First-principles data

rev-vdW-DF2 predicts that the reaction MoOCl4* + SiI3* → MoOCl3* + SiClI3* on Mo/Si-terminated tetragonal MoSi2(110) (remark: this method missed its lab check; close to its periodic image, so may depend on the cell's size) has an energy barrier measured from the isolated adsorbed reactants of 0.98 eV.
LAK on r2SCAN geometries predicts that rutile GeO2:Nb (P42/mnm) with Nb_Ge on 4.17% of Ge sites, 1.5×10²¹ cm⁻³ (periodic array of neutral dopants, at the undoped r2SCAN lattice, no spin-orbit coupling) (remark: not checked against measurements) has a folding-corrected conduction band slope dE/dk relative to the undoped band's, at the energy one electron per dopant would fill up to of 0.90, a retained spectral weight (unfolded conduction band, at the level for 1 electron/dopant) of 87 %, a site-projected CB weight on Nb (at the filling level for 1 electron/dopant) of 4.0 % and a fraction of the conduction band on the replaced host atom prior to doping, at the filling level for one electron per dopant of 2.4 %.
binary-encounter-Bethe (BEB) theory on G0W0 levels//ωB97X-D3(BJ) predicts that gaseous IrCp(N2) (name: (cyclopentadienyl)(dinitrogen)iridium) (remark: not checked against measurements) has a Maxwellian-averaged ionization rate coefficient at an electron temperature of 2 eV of 1.9e-15 m³/s, a Maxwellian-averaged ionization rate coefficient at an electron temperature of 3 eV of 9.9e-15 m³/s, a Maxwellian-averaged ionization rate coefficient at an electron temperature of 5 eV of 4.6e-14 m³/s and a Maxwellian-averaged ionization rate coefficient at an electron temperature of 10 eV of 1.9e-13 m³/s.
rev-vdW-DF2 predicts that a vertically stacked bilayer of PtSSe over ZrS2 (PtSSe ordered Se-Pt-S from below) in AbC AbC stacking (sites lettered from the bottom, anions in capitals, strained to a common lattice) (remark: not checked against measurements; sensitive to the choice of valence shells) has a d_int (distance between the layers' facing atomic planes) of 2.892 angstrom.
HISS gives a Si dangling bond (backed by two Si and one Ge, a model of the Pb1 centre) near the interface of SiO2 on Si0.5Ge0.5(001) coherently strained to Si (1.0 Å into the Si0.5Ge0.5 from interface 1, total charge 0, reaction: Si• + HCl → Si-Cl + H) (remark: one path at one site in one model; a route with other bond changes is lower; not checked against measurements) a forward reaction barrier of 1.74 eV and a reverse barrier of 0.50 eV.
ωB97M-V//r2SCAN+rVV10 gives the reaction GaCl3(g) + NH2* → NH(GaCl2)* + HCl(g) (exchange with a surface group; the two bonds swap partners) at a surface Ga atom on otherwise adsorbate-free GaN(10-10) surface (a neighbouring N bears H, 1.32 nm² cell) (remark: not checked against measurements; the saddle covers only part of the step) an activation energy from the adsorbed state of 1.82 eV and an E_TS relative to separated reactants of -1.05 eV.
PBE0-D3(BJ)/SMD//B3LYP-D4 gives breaking of the Si–O bond in the SiO2 model compound Si(OH)3-OSiH3 by HF combined with H3PO4 under aqueous conditions (3 further explicit waters, etchant at 1 mol/L, its parts already together, associative path) (remark: this method missed its lab check) a free energy of intermediate 2 (an adduct) with respect to the isolated reactants at 25 °C of 29.5 kJ mol⁻¹.
r2SCAN molecular dynamics gives the recoil ejection of Cl from the surface of (-111) surface of monoclinic HfO2, hydroxylated with 2.3 terminal and 2.3 bridging OH groups per nm², after addition of 0.8 HCl per nm² (kick along the outward normal to the Cl atom, which has 1 Cl-Hf bond to the surface and is outermost, 1.31 nm² cell at 0 K, one trajectory after a recoil of 6.114 eV) a sphere-integrated magnetic moment on the Cl after 10.3 fs of 0.00 μB, a sphere-integrated magnetic moment on the Cl after 19.3 fs of 0.00 μB, a sphere-integrated magnetic moment on the Cl after 29.8 fs of 0.00 μB, a sphere-integrated magnetic moment on the Cl after 40.3 fs of 0.00 μB and a sphere-integrated magnetic moment on the Cl after 52.3 fs of 0.00 μB.
ωB97M-V//ωB97X-D3(BJ) predicts that the gas-phase ligand exchange GaF3 + Si(CH3)3(N(CH3)2) → Ga(N(CH3)2)F2 + SiF(CH3)3 (remark: not checked against measurements; the saddle lies below the separated products) has an enthalpy barrier at 298 K with respect to the free reactants on the singlet potential energy surface of -76.4 kJ mol⁻¹.
TASK on r2SCAN geometries predicts that F-43m ZnTe containing 5.6×10²⁰ cm⁻³ of Ga_Zn defects (3.12% of Zn sites) (periodic array of neutral dopants, at the undoped r2SCAN+rVV10 lattice, no spin-orbit coupling) (remark: not checked against measurements; the conduction band edge is ill-defined) has a doping-induced shift ΔE of the lowest sublevel of the split CB edge for minority-spin electrons of -0.504 eV, a share of the minority-spin CBM spectral weight carried by the lowest split level of 22 %, an energy of the second-lowest minority-spin CBM-derived level relative to the undoped CBM of 0.038 eV and a minority-spin spectral weight carried by the second-lowest level arising from the splitting of the conduction band minimum (CBM) of 74 %.
r2SCAN+rVV10 gives a surface Ga atom (bonded to 3 O, and to O of the adsorbate; 0.2 Å below the adsorbate-free surface's top heavy atom) beside reacted MoO2Cl2 (split into ClMoO2 (on Ga and O) and Cl (on Ga)) on bare (010)-oriented β-Ga2O3 surface (coverage 0.73 per nm²) (remark: the surface is metastable, as it has a lower form; other products may be lower) a shortest Ga–O bond length of 1.76 angstrom, a largest bonded Ga–O distance of 1.92 angstrom and a Ga(surface)-O(adsorbate) bond distance of 1.90 angstrom.
r2SCAN gives Sn_Cu at the θ-CuAl2(001)/TiN(001) CSL interface with Al termination of the θ-CuAl2 (one solute atom per 0.72 nm², matched at 1:4 surface cells, rotated by 0°, TiN strained by 0.3% and 0.3%) (remark: not checked against measurements; an idealized interface, with no sites tried inside the TiN) a free-surface segregation energy from a substitutional site in bulk CuAl2 (negative if bound), solute on the CuAl2 fracture surface of -1.61 eV.
r2SCAN gives an In atom (with a share of the trapped electrons; neighbours O at 2.13, 2.19 and 2.40 Å; nearest metal In at 3.12 Å; 4.07 Å from the defect) at an O vacancy holding one H (charge -1; as H on metal; the missing O was bonded to 4 In; nearest metals In at 2.0 Å, In at 2.2 Å, In at 2.4 Å, In at 2.6 Å and Ga at 3.4 Å) in a-InGaO (In:Ga = 2:1) (remark: a learned potential made the glass; it may ionize in a larger cell; metals trap two of the electrons, and in HSE06 such forms are almost never as stable as charge +1; includes a lasting rearrangement of the glass) a change in atomic-sphere s occupancy Δn_s (same atom, with the defect minus without) of 0.35.
r2SCAN gives a defect pair of a Mg substitutional on In and a Ti substitutional on In in c-indium sesquioxide (in its lowest form at each charge) (remark: not checked against measurements) a minimum principal component of the elastic dipole tensor for q = 0 (positive = expansive) of -14.0 eV, a median of the three elastic dipole tensor eigenvalues for the defect with charge 0 (positive when the crystal tends to expand) of -13.2 eV and a largest principal value of the elastic dipole tensor in charge state 0 (positive for lattice expansion) of -12.5 eV.
PBEsol gives Fe at the coincidence interface of Mo(110) with O-terminated α-quartz SiO2(0001) (one solute atom per 1.19 nm², matched at 17:6 surface cells, rotated by 4.7°, SiO2 strained by -0.9% and -4.3%) (remark: not checked against measurements; an idealized interface, with no sites tried inside the SiO2; the partner has distorted) a min E_seg vs. substitutional solute in bulk Mo (E_seg < 0: segregation favored) of -0.65 eV.
PBEsol on rescaled r2SCAN geometries gives an isolated 0.48 nm thick (10-10) slab of hexagonal Re (rhenium) (P63/mmc, hexagonal) (4 atomic layers, both faces Re-terminated and cut 0.80 Å above the next layer) (remark: not checked against measurements) an energy per atom relative to the bulk crystal at 0 K of 1.239 eV atom⁻¹ and a surface excess energy based on nominal area at 0 K of 3.25 J m-2.
r2SCAN+rVV10 predicts that the reaction N-H* + Ta(OEt)5 → N-Ta(OEt)4* + EtOH (first ligand exchange) on β-Si3N4(0001) with 6.0 NH2 and 6.0 NH per nm² (1.50 nm² cell) has a zero-point vibrational energy (ZPVE) correction to the barrier from the adsorbed state of -0.12 eV, a ZPE contribution to the barrier height measured from the separated reactants of -0.10 eV, a vibrational zero-point contribution to the adsorption energy ΔE_ads in the pre-reaction complex of 0.02 eV and a ZPE(separated products) − ZPE(separated reactants) of -0.02 eV.
rev-vdW-DF2 gives the band of the C-C stretch of CH bonded to two C and Ru (mixed with the bend of CH bonded to two C and Ru; the higher in wavenumber of 2 such; 2 modes per cell) at the reacting site after the step Si-H* + RuCp2 → Si-Ru(C5H5)* + CpH on H-passivated Si(100)-2×1 surface made up of H–Si–Si–H dimers (1.2 nm² cell) (remark: the product may have lower forms) an intensity-weighted centroid of the harmonic frequencies of 1337 cm⁻¹.
r2SCAN gives an O atom (bonded to 1 In and 2 Ga; 2.80 Å from the defect) at interstitial H (charge -1; as a hydroxyl; nearest metals Ga at 2.3 Å, Ga at 2.4 Å, In at 2.8 Å, In at 3.0 Å and In at 3.1 Å) in a-InGaO (In:Ga = 3:1) (remark: such values missed their lab check; a learned potential made the glass; it may ionize in a larger cell; metals trap two of the electrons, and in HSE06 such forms are almost never as stable as charge +1) a NQCC C_Q for ¹⁷O of -4.16 MHz and an asymmetry η_Q of the quadrupole coupling tensor of 0.24.
LAK on r2SCAN geometries gives a Ga atom (bonded to 4 O; to 5 O without the defect; 2.50 Å from the defect) at an O vacancy (charge +2; the missing O was bonded to 2 Ga and 1 Zn; nearest metals Zn at 1.9 Å, Ga at 2.5 Å, Ga at 2.8 Å, Ga at 2.8 Å and Ga at 3.2 Å) in a-GaZnO (Ga:Zn = 2:1) (remark: such values missed their lab check; a learned potential made the glass; the sign means little, as η is near 1) a quadrupole interaction constant C_Q of the ⁷¹Ga nucleus of 6.1 MHz.
LAK + Landauer transport predicts that P at the Σ17 (410) symmetric tilt grain boundary about [001] in fcc Cu (substituting for Cu, 1.26 solute atoms per nm²) (remark: the same calculation in r2SCAN missed its lab check on pure metals' clean boundaries; may not be converged) has an excess specific resistance relative to the clean boundary of 0.11 fΩ m², an areal resistance of 0.244 fΩ m², a mean electron reflection probability of 21.6 % and a ballistic Landauer conductance per unit area of 0.8880 ×10¹⁵ S/m².
HSE06 predicts that tetragonal (P42/nmc) HfO2 with Tm on 6.25% of the cation sites and compensating vacancies on 1.56% of the O sites (stress-free, one quasi-random Hf30Tm2O63 cell) (remark: not checked against measurements; the tetragonal cell is distorted, and is tetragonal only on average) has a one third of the trace of the optical dielectric tensor of 4.39.
r2SCAN gives an O atom (bonded to 3 In and 1 Zn; to 3 In without the defect; 3.19 Å from the defect) at an O vacancy (charge +2; the missing O was bonded to 3 In; nearest metals In at 2.3 Å, In at 2.5 Å, In at 2.8 Å, In at 3.0 Å and In at 3.1 Å) in a-InGaZnO (In:Ga:Zn = 4:1:1) (remark: such values missed their lab check; a learned potential made the glass) a NQCC C_Q for ¹⁷O of 3.06 MHz and an asymmetry η_Q of the quadrupole coupling tensor of 0.27.
r2SCAN+rVV10 predicts that a freestanding (001)-oriented ZrO2 thin film 5 cation layers thick, cut from the ferroelectric orthorhombic Pca2_1 phase (polar axis c, bare, faces named by its polarization as cut) (remark: this method missed its lab check; the film left that phase as it relaxed, and what it became depends on the search) has an interlayer relaxation between cation layers 3 and 4 relative to the bulk (numbered from the positive polar surface) of 4.0 % and an interlayer relaxation between cation layers 4 and 5 relative to the bulk (numbered from the positive polar surface) of 7.3 %.
optB86b-vdW on r2SCAN geometries predicts that Be on Si's site in NbSi2 (P6222) (rich limits set by the pure elements or spontaneous vacancies, ignoring other compounds) (remark: not checked against measurements) has a heat of solution of bulk beryllium at the Nb-rich limit of -0.03 eV and a heat of solution of bulk beryllium at the Si-rich limit of 0.77 eV.
ωB97X-D3(BJ) gives the protolysis of Rh(EtCp)(CO)2 with HCOOH in the gas phase, yielding Rh(HCOO)(CO)2 + EtCpH (EtCpH: 1-ethylcyclopentadiene) a singlet TS entropy relative to isolated reactants (T = 298 K, p = 1 bar) of -177.3 J/(mol K) and a ZPE correction to the singlet barrier height measured from the isolated reactants of -11.5 kJ mol⁻¹.
r2SCAN-D4/SMD//B3LYP-D4 predicts that the reaction of the OH⁻ anion with InCl2(H2O)–PH2 (model compound for InP) that cleaves the In–P linkage in water (3 further explicit waters, etchant at 1 mol/L, hydrolysis) (remark: this method missed its lab check; in ωB97M-V/SMD it lies below a neighboring minimum, so is no barrier from that side; includes the metal's uptake of water; the metal may hold too few waters) has a ΔG‡(TS2) with respect to the separated reactants for In–P bond scission at 25 °C of -12.7 kJ mol⁻¹.
HSE06 predicts that a defect pair of a La substitutional on Al and a Zn substitutional on Al in alpha-aluminium oxide (R-3c, rhombohedral) (in its lowest form at each charge) (remark: not checked against measurements) has an Ω_rel for q = -1 with E_F at the valence-band maximum of 22.9 Å^3, a relaxation volume for q = -1, E_F at the CBM of 14.7 Å^3, a linear strain dependence of the formation energy under in-plane biaxial tension on (001), defect charge -1, Fermi level pinned at the valence band edge of -845 meV/%, a strain derivative of the defect formation energy for uniaxial stress along [100] (tensile strain positive), charge state -1, E_F at the VBM, minimum over defect orientations of -323 meV/% and a maximum strain derivative of the defect formation energy over orientations, uniaxial tension along [100], charge state -1, Fermi level at the VBM of -275 meV/%.
r2SCAN gives an O atom (bonded to 4 Zn; 3.43 Å from the defect) at interstitial H (charge -1; as H on metal; nearest metals Zn at 1.7 Å, Zn at 1.7 Å, Zn at 1.7 Å, Zn at 3.3 Å and Zn at 3.4 Å) in amorphous In-Zn oxide (In:Zn = 1:5) (remark: not checked against measurements; a learned potential made the glass; usually not the lowest form at this charge; without the cell's charged background, about 0.2 eV higher per unit of positive charge; with the core hole its sign may differ) an initial-state O 1s core-level binding energy shift relative to the O average in the defect-free film of 0.00 eV and a change in the atom's initial-state O 1s binding energy on introducing the defect of -0.07 eV.
HSE06 on r2SCAN geometries gives N on As's site at the Ga core of the 30° Shockley partial in GaAs (F-43m) (Burgers vector 1/6⟨112⟩, line along ⟨110⟩, glide plane (111), core structure: glide set, with its core atoms paired along the line, one defect per 16.0 Å of line) (remark: the same calculation in r2SCAN missed its lab check in Si) a defect–dislocation interaction energy, attraction counted as positive, Fermi energy 0.42 eV above the valence band edge of 0.52 eV and a defect–dislocation interaction energy, attraction counted as positive, Fermi energy 1.27 eV above the valence band edge of 0.47 eV.
rev-vdW-DF2 predicts that the reaction Ir(cod)(Cp)* → Ir(Cp)* + cod* on Ir(111) precovered with 1.2 (Cp) per nm² (1.61 nm² cell, cod: 1,5-cyclooctadiene) (remark: this method missed its lab check on clean surfaces' barriers; a stray imaginary mode, so a lower structure may lie near; DFT didn't follow the whole path; it binds differently on the clean surface; the clean surface's value is doubtful) has a transition-state energy relative to that on the clean surface, both referenced to the gas phase of 0.57 eV.
RPBE + transition-state theory with a kT/h prefactor gives a normal Zr-O bond at the orthorhombic Hf0.5Zr0.5O2(100)/amorphous SiO2 interface (0.6 Å into the orthorhombic Hf0.5Zr0.5O2 from interface 1, total charge 0, reaction: Zr-O + H2 → Zr-H + H-O) (remark: one path at one site in one model; not checked against measurements) a lg(k_f/s⁻¹), ZPE-corrected, at 125 °C of -9.6, a lg(k_f/s⁻¹), ZPE-corrected, at 400 °C of -0.1, a base-10 logarithm of the reverse rate constant (s⁻¹) including zero-point energy at 125 °C of 4.3 and a base-10 logarithm of the reverse rate constant (s⁻¹) including zero-point energy at 400 °C of 8.1.